We ran r2SCAN meta-GGA on the neutral point defect Vac_Fr in FrAsSe3 [P2_1] (30-atom cell) (remark: doubtful: the moment doesn't fit the electron count, so bands are partly filled on this k-mesh) and found that its net spin moment of the cell is 0.657 μB and its largest spin moment on one atom is 0.056 μB.
We ran HSE06 hybrid DFT on yttrium platinum aluminum silicide (Y3PtAl3Si2) [P-62m] (remark: doubtful: it includes the strain energy of another functional's geometry) and found that its energy of formation is -1.00 eV per atom.
We ran r2SCAN meta-GGA on the Sc-Cu-Zn compound Sc5CuZn4 [P4/mmm] and found that its energy of formation is -0.39 eV per atom.
We ran HSEsol on the (1 1 0) surface of cesium gold carbide (CsAuC2) [P4/mmm] (13.4 Å film) and found that its theoretical smallest direct gap is 2.694 eV.
We ran DD-PBE0 on a neutral Bi-on-Cr antisite in BiCrF6 [R-3] (32-atom cell) and found that its theoretical widest gap near the Fermi level is 6.781 eV, its theoretical gap between filled and empty levels is 6.781 eV, its net spin moment of the cell is 9 μB and its largest spin moment on one atom is 2.585 μB.
When the point defect Ta_Zr (next to 3 Bi, 3 Ga and 2 Zr) in Zr-Ga-Bi compound Zr10Ga3Bi3 [P-62m] (5% Ta) is calculated with HSE06 hybrid DFT, the density of states within about 0.4 eV of the Fermi level is 0.440 states/eV per atom.
We ran DFT-LDA on a two-dimensional (2D) nanosheet of tantalum molybdenum rhenium sulfide (TaMoReS6) [Cm] (1 layer) and found that its ionization potential is 5.75 eV.
When the point defect Mg_Ti in L12 titanium trialuminide (1 in 8) is calculated with HSE06 hybrid DFT, the substitution energy is 1.84 eV.
When the neutral point defect Li_i in strontium calcium copper fluoride (SrCaCu2F8) [I-4] (24-atom cell) is calculated with HSE06 hybrid DFT (remark: doubtful), the theoretical widest gap near the Fermi level is 3.056 eV.
We ran r2SCAN meta-GGA on Y substituting for Sr (12-fold site) in Sr3Zn2Sn2 [C2/m] (1 in 15) and found that its density of states within about 0.4 eV of the Fermi level is 0.423 states/eV per atom.
We ran HSE06 hybrid DFT on the (1 0 0) surface of Ba-Sr-Pd compound Ba3Sr2Pd [Immm] (8.7 Å film) and found that its density of states within about 0.2 eV of the Fermi level is 0.839 states/eV per atom.
We ran GW (G0W0@r²SCAN) on a neutral Si-on-Ge antisite in Zn2GeSiN4 [I-42m] (40-atom cell) and found that its theoretical widest gap near the Fermi level is 3.442 eV and its theoretical gap between filled and empty levels is 3.442 eV.